{"formula": "Zn(C2H5)2 adsorbed on an Ir(111) slab already carrying 2.5 Me-amd per nm²", "case": "1.61 nm² cell, Me-amd: N,N'-dimethylacetamidinate", "xc": "rev-vdW-DF2", "remark": "an adsorbed state may be short-lived", "Bader charge on the adsorbate (net) [e]": 0.03, "work function change upon adsorption, ΔΦ [eV]": 0.22, "largest harmonic frequency of the adsorbed species [cm^-1]": 3049}